DFT results

## antiperovskite Sc3AlN
hybrid DFT (HSE06) results
calculated band-gap energy: 0.0 eV